First-principles data

Formula	Case	Method	Remark	Oxygen 1s ionisation energy referred to the adsorbate-free surface's vacuum level after calibration against a single measured line [eV]	ΔBE(O 1s) vs. the substrate peak [eV]	Initial-state component of the O 1s binding energy shift with respect to the substrate line [eV]	Core-hole screening contribution to the O 1s BE shift relative to the substrate signal [eV]
(101)-oriented α-cristobalite SiO2 with a single-silanol surface concentration of 4.9 × 10¹⁴ cm⁻²	surface O atom (bonded to Si, and to Hf of the adsorbate; 0.4 Å below the adsorbate-free surface's top heavy atom) beside the adsorbed product of the step O-Hf(C5H5)(NMe2)(OH)* + H2O → O-Hf(C5H5)(OH)2* + HNMe2 (earlier: HfCp(NMe2)3 binds at O-H and loses NMe2 as HNMe2, then H2O replaces the grafted group's NMe2 with OH, releasing HNMe2), adsorbate coverage of 0.61 per nm²	r2SCAN ΔSCF on r2SCAN+rVV10 geometries	its lab check passed, but had no case like this; the product may have lower forms	536.86	-1.11	-0.50	-0.61